{"compound": "Ge dangling bond backed by Ge_2O, with added OH, in the interface region of GeO₂ on a Ge(001) substrate", "system": "at a depth of 0.8 Å in the Ge from interface 1", "method": "HISS", "remark": "one site in one model; shallow levels aren't counted; a lower structure may be missing; the passivant also bonds to other atoms; its depth differs with its charge", "stable charge q for E_V ≤ E_F ≤ E_C of Ge [e]": 0.00}